Calculated properties

[r2SCAN ΔSCF on r2SCAN+rVV10 geometries] dried amorphous SiO2, with strained, exposed Si and 1.4 free OH per nm², C atom (in C2H6Al; bonded to 3 H and Al; one of 2 alike) of the adsorbed product of the step O-H* + AlMe3 → O-AlMe2* + CH4, coverage 0.69 per nm² (remark: not checked against measurements; one small patch, and a learned potential made the glass; the surface is metastable, as it has a lower form; the product may have lower forms): C 1s XPS chemical shift vs. gas-phase Al(CH3)3 (its C bonded to 3 H and Al) = -0.78 eV, initial-state C 1s CLS (ref.: C bonded to 3 H and Al in gas-phase TMA, AlMe3) = 0.02 eV, ΔEFS(C 1s) vs. C(3 H, Al) in AlMe3(g) = -0.80 eV
[PBEsol ΔSCF on r2SCAN+rVV10 geometries] (0001) surface of β-Si3N4 with NH2 and NH coverages of 6.0 and 6.0 nm⁻², C atom (in a molecule with no bond to the surface; bonded to 2 H and 2 C) of intact adsorbed (2,4-dimethylpentadienyl)(ethylcyclopentadienyl)ruthenium, surface coverage 0.67 nm⁻² (remark: not checked against measurements): core-level C 1s binding-energy shift (relative to C bonded to 2 H and 2 C in gaseous Ru(EtCp)(dmpd)) = -0.73 eV
[HSE06 ΔSCF on r2SCAN+rVV10 geometries] bare non-crystalline HfO2, C atom (in CH3O; bonded to 3 H and O) of reacted MeOH (split into CH3O (on Hf) and H (on O)), surface coverage 0.84 nm⁻² (remark: not checked against measurements; one small patch, and a learned potential made the glass; other products may be lower): C 1s CLS (reference: C bonded to 3 H and O in gas-phase MeOH) = -1.45 eV
[HSE06 ΔSCF on r2SCAN+rVV10 geometries] hydroxylated m-ZrO2(-111) slab with 4.5 bridge-bonded OH per nm² of surface, C atom (in C5H9O2; bonded to 3 H and C; one of 3 alike) of reacted tBuCOOH (split into C5H9O2 (on Zr) and H (on O)), surface coverage 0.75 nm⁻² (remark: not checked against measurements; other products may be lower): core-level C 1s binding-energy shift (relative to C bonded to 3 H and C in gaseous tBuCOOH, a mean over 3 such atoms) = -0.81 eV
[PBEsol ΔSCF on HSE06 geometries] 4H-SiC with SiO2 films on its polar faces, C atom (bonded to 1 N at 1.62 Å and 4 Si at 1.84 to 1.88 Å; bonded to the added N; 1.7 Å into the 4H-SiC from the interface at the Si face (0001) of 4H-SiC) at a C dangling bond (backed by three Si, a C adatom over a second-layer C) with N in place of the C (charge +2; 0.1 Å into the 4H-SiC from the interface at the Si face (0001) of 4H-SiC) in a stack (remark: atoms' shifts narrowly missed their lab check; one small model of the interface; a final state kept from drawing electrons into an empty level): C 1s binding energy shift with respect to the average in the interior of defect-free 4H-SiC = 2.24 eV, carbon 1s chemical shift excluding final-state screening, referred to the average photoemission line inside the defect-free SiC (4H polytype) = 2.11 eV, core-hole relaxation contribution to the C 1s chemical shift vs. the defect-free 4H-SiC interior average = 0.13 eV
[HSE06 ΔSCF on r2SCAN+rVV10 geometries] (3NH2 + NH3)/AlN(0001) with one adsorbate on each top-layer Al, C atom (in C5HF6O2, which has no bond to the surface; bonded to 3 F and C; one of 2 alike) of reacted hexafluoroacetylacetone (enol) (split into C5HF6O2 (with no bond to the surface) and H (on N)), surface coverage 1.00 nm⁻² (remark: not checked against measurements; the slab has an unscreened polarization field; other products may be lower): ΔBE(C 1s) relative to the C bonded to 3 F and C in gaseous hfacH, average of 2 such atoms = -3.08 eV
[r2SCAN ΔSCF on r2SCAN+rVV10 geometries] pristine Ru(0001), C atom (bonded to 3 H and Pt; one of 3 alike) of intact adsorbed Pt(MeCp)Me3, surface coverage 0.99 nm⁻² (remark: not checked against measurements; partly dissociated, with a bond stretched by over 18%; at best metastable, as a reacted form is lower): C 1s binding energy plus the adsorbate-free surface's work function, minus the 1s binding energy of C bonded to 3 H and Pt in gas-phase Pt(MeCp)Me3 = -0.97 eV, initial-state part of the C 1s shift (relative to C bonded to 3 H and Pt in gaseous Pt(MeCp)Me3, after adding the adsorbate-free surface's work function) = 1.45 eV, final-state (screening) part of the C 1s shift (relative to C bonded to 3 H and Pt in gaseous Pt(MeCp)Me3, after adding the adsorbate-free surface's work function) = -2.42 eV
[r2SCAN ΔSCF on r2SCAN+rVV10 geometries] hydroxylated α-Al2O3(0001) surface with 15.3 bridging OH groups per nm², C atom (in C8H17Cu2N2; bonded to 2 N and C) of the adsorbed product of the step O-H* + [Cu(iPr-amd)]2 → O-Cu2(iPr-amd)* + HiPr-amd (iPr-amd = N,N'-diisopropylacetamidinato), surface coverage 0.73 nm⁻² (remark: not checked against measurements; the product may have lower forms; less sure, as electrons probably drifted into a level that the hole pulls down): core-level C 1s binding-energy shift (relative to C bonded to 2 N and C in gaseous [Cu(iPr-amd)]2) = -0.67 eV, final-state (screening) part of the C 1s shift (relative to C bonded to 2 N and C in gaseous [Cu(iPr-amd)]2) = -0.65 eV
[PBEsol ΔSCF on r2SCAN+rVV10 geometries] pristine W(110), C atom (bonded to H, 2 C and Mg; one of 2 alike) of intact adsorbed MgCp2, surface coverage 0.88 nm⁻² (remark: not checked against measurements; partly dissociated, with a bond stretched by over 18%): core-level C 1s binding-energy shift (relative to C bonded to H, 2 C and Mg in gaseous MgCp2, after adding the adsorbate-free surface's work function) = -0.78 eV
[r2SCAN ΔSCF on r2SCAN+rVV10 geometries] Si(100)-(2×1), with one F on each dimer atom, C atom (bonded to 3 H and N; C-N 1.44 Å; one of 6 alike) of intact adsorbed Zr(NMe2)4, coverage 0.85 per nm² (remark: not checked against measurements; at best metastable, as a reacted form is lower): shift in C 1s binding energy from C bonded to 3 H and N in gas-phase Zr(NMe2)4 (mean over 8 atoms) = 0.63 eV, initial-state part of the C 1s shift (relative to C bonded to 3 H and N in gaseous Zr(NMe2)4, a mean over 8 such atoms) = 1.48 eV, screening part of the C 1s XPS binding-energy shift relative to C bonded to 3 H and one N in gas-phase TDMAZ, averaged over 8 such atoms = -0.85 eV